r²SCAN+rVV10 gives a Se_Ru center in FeSi-type ruthenium monosilicide [P213, No. 198] (sublattice concentration 1/16) a net μ_spin per cell of 2 Bohr magnetons and a largest local magnetic moment (spin contribution) of 0.224 Bohr magnetons. r2SCAN gives a (001)-oriented BaAuGa surface [P213, No. 198] (t_film = 10.4 Å) a density of states within about 0.2 eV of the Fermi energy of 0.569 states/eV per atom. HSE06 gives a Pd_Nb center in WC-type niobium nitride (sublattice concentration 1/18) a substitution energy E_sub of 4.50 eV. PBEsol predicts that a (001)-oriented Co2Cu2Al surface [I4/mmm, No. 139] (t_film = 7.1 Å) has an electron work function of 4.58 eV. rev-vdW-DF2 gives a (110)-oriented ZnAl surface [P4/mmm, No. 123] (t_film = 11.9 Å) a density of states within about 0.2 eV of the Fermi energy of 0.375 states/eV per atom. HSE06 predicts that a (001)-oriented Hf2TiO6 surface [P42/mnm, No. 136] (t_film = 4.7 Å) has a γ_surf of 2.61 J/m². r²SCAN+D3(BJ) gives the (010) surface of Ba6O5F [C2/m] (5.8 Å film) an electron work function of 1.92 eV. SCAN+rVV10 gives ZrPd6Si4 [P-6m2, No. 187] a density of states within about 0.4 eV of the Fermi energy of 0.375 states/eV per atom. LDA gives a (010)-oriented InBiTe surface [Pnma, No. 62] (t_film = 8.9 Å) an IP of 4.59 eV. r2SCAN predicts that Ti9Sc2Al25 [C2, No. 5] (dopants far apart) has a shortest Sc···Sc pair distance d_min of 4.844 angstrom. mBEEF predicts that a (010)-oriented Sr2Pt2Sn surface [C2/c, No. 15] (t_film = 8.9 Å) (remark: doubtful: it includes the strain energy of another functional's geometry) has a γ_surf of 0.95 J/m². MACE-MPA-0 (machine-learned potential) predicts that Cu2PtNiAl4 [P4/mmm, No. 123] has a volume per atom of 13.1 A^3/atom. r²SCAN+SOC predicts that ZrVNb6 [Amm2, No. 38] has a density of states within about 0.4 eV of the Fermi energy of 1.441 states/eV per atom. PBEsol predicts that a (100)-oriented lanthanum platinum borocarbide surface [I4/mmm, No. 139] (t_film = 7.7 Å) has a calculated energy gap of 0.00 eV. As measured, bulk LaPt2B2C (LuNi2B2C type, I4/mmm) has a band gap of 0 eV (a metal, no gap). r²SCAN+SOC predicts that TaSnSe2 [P63/mmc, No. 194] (remark: doubtful: it includes the strain energy of another functional's geometry) has an E_f of -0.68 eV/atom. r2SCAN gives Hf2IrRhAs2 [P-4m2] a volume per atom of 18.6 A^3/atom.